First-principles data

When the Br_{Te} defect in α-GeTe (space group R3m, No. 160) is calculated with DD-RSH-CAM + a hydrogenic model with r2SCAN's band mass (remark: spin-orbit coupling matters here, and is left out; this method missed its lab check), the (+1/0) level relative to the valence band maximum is 0.55 eV and the (+1/0) level's depth below the conduction band minimum is 0.00 eV.

When Re on W's site beside an adatom of H in free-standing monolayer 2H-WSe2 is calculated with HSE06 (remark: the same atoms are lower as another defect; such values missed their lab check), the (+2/+1) level relative to the valence band maximum is -0.12 eV, the (+2/+1) level's depth below the conduction band minimum is 2.20 eV, the ε(+2/+1) vs. vacuum is -5.59 eV, the (+1/0) level relative to the valence band maximum is 0.39 eV, the (+1/0) level's depth below the conduction band minimum is 1.68 eV and the ε(+1/0) vs. vacuum is -5.08 eV.

When Hf-site Si in free-standing 1T-HfS2 single layer is calculated with dielectric-dependent range-separated hybrid r2SCAN (remark: such values missed their lab check), the (0/-1) level relative to the valence band maximum is 2.39 eV, the (0/-1) level's depth below the conduction band minimum is 0.66 eV, the ε(0/-1) vs. vacuum is -5.10 eV, the (-1/-2) level relative to the valence band maximum is 2.83 eV, the (-1/-2) level's depth below the conduction band minimum is 0.22 eV and the ε(-1/-2) vs. vacuum is -4.67 eV.

We ran G₀W₀@r2SCAN + r2SCAN+rVV10 relaxation energies on Re on Mo's site in 2H-MoS2 (space group P63/mmc) (remark: spin-orbit coupling matters here, and is left out; less sure for a partly filled d or f shell; not converged with the cell's size; not checked against measurements) and found that its (+1/0) level relative to the valence band maximum is 0.96 eV.

We ran HSE06 on the Pt_{Al} defect in GaAl7N8 (space group Cm, No. 8) (ordered compound, not a random alloy, Wyckoff site 2a, 4 × N at d_avg = 1.90 Å) (remark: spin-orbit coupling matters here, and is left out; less sure for a partly filled d or f shell; the host's gap may be too narrow) and found that its (-1/-2) level relative to the valence band maximum is 3.52 eV, its (-1/-2) level's depth below the conduction band minimum is 1.71 eV, its (-2/-3) level relative to the valence band maximum is 4.24 eV and its (-2/-3) level's depth below the conduction band minimum is 0.99 eV.

We ran HSE06 on the Ga_{N} defect in wurtzite GaN (space group P63mc, No. 186) (spin state with total moment 1 μB for defect charge -1 and 0 μB for defect charge -2) and found that its (-1/-2) level relative to the valence band maximum is 3.16 eV and its (-1/-2) level's depth below the conduction band minimum is 0.06 eV.

When the Al_{Hf} defect in HfZrO4 (space group Cmmm, No. 65) is calculated with DD-RSH-CAM (remark: this method missed its lab check), the (+3/+2) level relative to the valence band maximum is 1.15 eV, the (+3/+2) level's depth below the conduction band minimum is 5.30 eV, the (0/-1) level relative to the valence band maximum is 1.63 eV and the (0/-1) level's depth below the conduction band minimum is 4.82 eV.

We ran DD-RSH-CAM on Mg on Al's site in alpha-AlF3 (space group R-3c) (remark: a lower state may be missing; the carriers may be the host's own; a charge may not be stable; the host's gap may be too wide; this method missed its lab check) and found that its (+1/0) level relative to the valence band maximum is 3.40 eV and its (+1/0) level's depth below the conduction band minimum is 12.12 eV.